Calculations on a neutral H$_\text{i}$ center in C$_{2}$N$_{5}$Zr$_{7}$ (C2/m) (42-atom cell) with DFT-r2SCAN yield a density of states within about 0.4 eV of the Fermi level of 0.276 states/eV per atom.
With MS-PBEl, we obtain for HfLaP$_{2}$ (R$\bar{3}$m) a density of states within about 0.4 eV of the Fermi level of 0.345 states/eV per atom.
Calculations on La2CoNiN (P4/mmm) with HISS yield a density of states within about 0.4 eV of the Fermi level of 0.404 states/eV per atom.
Calculations on a neutral V$_\text{Ni}$ center in Cu$_{6}$NiZn (P4/mmm) (32-atom cell) with DFT-HSE06 yield a density of states within about 0.4 eV of the Fermi level of 0.264 states/eV per atom.